gaseous Ni(EtCp), name: (ethylcyclopentadienyl)nickel by r²SCAN-D4//ωB97X-D3(BJ) (remark: not checked against measurements) -> vertical electron affinity 0.89 eV